DFT results

compound & system & functional & remark & result \\
\hline
an isolated pair of neutral La and Re atoms & lowest electronic state found, classical scattering by the repulsive part of the potential, by centre-of-mass energy & scalar-relativistic LDA & not checked against measurements & momentum-transfer cross section (at 100 eV) 5.29 Å²; momentum-transfer cross section (at 300 eV) 3.65 Å²; momentum-transfer cross section (at 1000 eV) 2.18 Å²; momentum-transfer cross section (at 3000 eV) 1.24 Å² \\
monoclinic HfO$_2$ & Br-for-O substitution, charge 0, spin 1/2, on the O site with 3 Hf at a mean 2.08 Å, about C1 symmetry, nucleus: O with 4 Hf at 2.12 to 2.21 Å, 2.12 Å from the atom with the most spin & r²SCAN on HSE06 geometries & - & quadrupole coupling eQVzz/h of ¹⁷O -1.08 MHz; net spin on the atom (in its Voronoi cell) 0.040 electrons \\